{"formula": "LaYGeSe (11-20) surface", "sg": "R3m, #160", "case": "8.4 Å thick layer", "xc": "HSE12s", "IP [eV]": 3.53}
{"formula": "niobium(III) nitride (110) surface", "sg": "I41md, #109", "case": "5.1 Å thick layer", "xc": "LAK", "IP [eV]": 3.05}
{"formula": "Tl2ReCl6 (111) surface", "sg": "Fm-3m, #225", "case": "22.5 Å thick layer", "xc": "DFT (PBEsol)", "remark": "not the ground state", "IP [eV]": 5.55}
{"formula": "SrMn2F6 (10-11) surface", "sg": "P-31m, #162", "case": "14.0 Å thick layer", "xc": "DFT (PBEsol)", "IP [eV]": 4.45}